Computed values

- Q³ α-cristobalite SiO2(101) surface (4.9 SiOH nm⁻²), band of the bend of OH bonded to Hf and Si (one mode per cell) at the reacting site after the step O-SiMe3* + HfCl4 → O-HfCl3* + SiMe3Cl (earlier: SiMe3(NMe2) binds at O-H and loses NMe2 as HNMe2), in-plane cell area of 1.6 nm²: r2SCAN+rVV10 (remark: such values missed their lab check in r2SCAN+rVV10; the product may have lower forms) harmonic frequency 1141 cm⁻¹, harmonic frequency with H replaced by D 871 cm⁻¹
- amorphous InGaZnO4 with 6.9 OH/nm², band of the Si-H stretch of SiH2 bonded to N and O (the higher in wavenumber of 2 such; one mode per cell) at the reacting site before the step O-SiH2(NEt2)* + H2O → O-SiH2(OH)* + HNEt2 (earlier: SiH2(NEt2)2 binds at O-H and loses NEt2 as HNEt2), in-plane cell area of 1.2 nm²: rev-vdW-DF2 (remark: such values missed their lab check in r2SCAN+rVV10; one small patch, and a learned potential made the glass) harmonic frequency 2131 cm⁻¹
- hydroxylated (-111) face of monoclinic-phase HfO2 with singly coordinated OH at 2.3 nm⁻² and bridging OH at 2.3 nm⁻², band of the C-C stretch of CH3 bonded to C (mixed with the rock of CH3 bonded to C; the higher in wavenumber of 2 such; one mode per cell) at the reacting site after the step O-H* + Ru(EtCp)(dmpd) → O-Ru(EtCp)* + Hdmpd (dmpd = 2,4-dimethylpentadienyl), in-plane cell area of 1.3 nm²: r2SCAN+rVV10 (remark: such values missed their lab check in r2SCAN+rVV10; the product may have lower forms) harmonic frequency 1079 cm⁻¹
- Ru(0001), with a quarter layer of O in hcp hollows (2×2), band of the C-H stretch of CH3 bonded to N (mixed with the antisymmetric C-H stretch of CH3 bonded to N; the 2nd highest in wavenumber of 4 such; 2 modes per cell) at the reacting site after the step Hf(NMe2)4 → Hf(NMe2)3* + NMe2*, 1.0 nm² cell: DFT (PBEsol) (remark: such values missed their lab check in r2SCAN+rVV10; the product may have lower forms) intensity-weighted ⟨ν̃_harm⟩ 2880 cm⁻¹
- bare GaN(10-10) surface, band of the symmetric C-H stretch of CH3 bonded to N (8 modes per cell) at the reacting site after the step Hf(NMe2)4 → Hf(NMe2)3* + NMe2*, in-plane cell area of 1.0 nm²: r2SCAN+rVV10 (remark: the product may have lower forms) intensity-weighted ⟨ν̃_harm⟩ 2944 cm⁻¹, Morse estimate of the anharmonic vibrational wave number 2812 cm⁻¹, harmonic frequency with H replaced by D 2114 cm⁻¹
- iridium(111) carrying a quarter monolayer of oxygen in fcc hollows, (2×2), gain peak (mostly the bend of CH bonded to two C, Ir and Pt) in the infrared difference spectrum (after less before, reacting groups only, field normal to the surface, 20 cm-1 line width) of the step Pt(MeCp)Me3 → C9H15Pt* + H* (Pt(MeCp)Me3 dissociates at a C-H bond of the ring's methyl), in-plane cell area of 1.0 nm²: r2SCAN+rVV10 (remark: such values missed their lab check in r2SCAN+rVV10; the product may have lower forms) harmonic frequency 1190 cm⁻¹
- w-aluminium nitride, substitutional C impurity at the N site, charge +4, Cs symmetry, local vibrational mode: the only one, mainly a stretch of N-C: DFT (r2SCAN) harmonic vibrational frequency 1426 cm⁻¹, ω_harm (¹²C → ¹³C at the defect's C) 1395 cm⁻¹, harmonic LVM frequency for ¹⁵N instead of ¹⁴N at one nitrogen located 1.29 Å from the defect carbon 1405 cm⁻¹
- hexagonal lanthanum sesquioxide, substitutional Zr impurity at the La site neighboring interstitial O, charge +2, at a 6-fold site of O, C1 symmetry, further mode above the host's phonon bands: the only one, largest on an O with 1 Zr, 3 La and 4 O as neighbours: DFT (r2SCAN) harmonic vibrational frequency 622 cm⁻¹
- alpha-quartz GeO2 (P3121), Hf on Ge's site next to interstitial H, charge +1, C1 symmetry, local vibrational mode: the 3rd highest of 3, mostly of atoms other than the defect's H, in a phonon gap: PBEsol at r2SCAN's lattice (remark: its lab check passed, but had no case like this; may lie within the host's longitudinal optical band) harmonic vibrational frequency 631 cm⁻¹
- β-Si3N4(0001) with 6.0 NH2 and 6.0 NH per nm², band of the Si-N stretch of NH bonded to Hf and Si (one mode per cell) at the reacting site after the step N-Hf(NH2)(NEtMe)2* + NH3 → N-Hf(NH2)2(NEtMe)* + HNEtMe (earlier: Hf(NEtMe)4 binds at N-H and loses NEtMe as HNEtMe, then NH3 replaces the grafted group's NEtMe with NH2, releasing HNEtMe), 1.5 nm² cell: r2SCAN+rVV10 (remark: such values missed their lab check in r2SCAN+rVV10; the product may have lower forms) harmonic frequency 885 cm⁻¹
- bare Mo(110), band of the in-plane vibration of H bonded to three Mo (mixed with the up-and-down vibration of H bonded to three Mo; the higher in wavenumber of 2 such; one mode per cell) at the reacting site after the step Et* → CH2=CH2* + H* (earlier: Et is adsorbed alone), 1.1 nm² cell: r2SCAN+rVV10 (remark: such values missed their lab check in r2SCAN+rVV10; the product may have lower forms) harmonic frequency 856 cm⁻¹, harmonic frequency with H replaced by D 606 cm⁻¹
- ZB gallium monoarsenide, substitutional Si impurity at the As site neighboring a substitutional Te impurity at the As site, charge 0, Cs symmetry, local vibrational mode: the 2nd highest of 3: RPBE at r2SCAN's lattice harmonic wavenumber for a supercell of 64 lattice sites with single-k-point sampling 405 cm⁻¹